DFT results

O vacancy with added NH near the interface of nitrided SiO2 on the polar faces of 4H-SiC, depth 0.9 Å in the nitrided amorphous SiO2 from interface 1 with the Si-face (0001) 4H-SiC / TASK (remark: one site in one model; one charge is only metastable; the passivant doesn't stay bonded at the defect; includes a wider rearrangement of the stack; the same calculation in HSE06 missed its lab check) / position of the 0/-1 charge transition level relative to the valence-band maximum of 4H-SiC: 3.12 eV
O-vacancy defect near the Al2O3–4H-SiC(0001) interface, 0.8 Å into a-Al2O3 from interface 1 (a-Al2O3 on Si-face (0001) 4H-SiC) / HISS (remark: one site in one model; a metastable level in HSE06; includes a wider rearrangement of the stack; the same calculation in HSE06 missed its lab check) / position of the +1/0 charge transition level relative to the valence-band maximum of 4H-SiC: 1.40 eV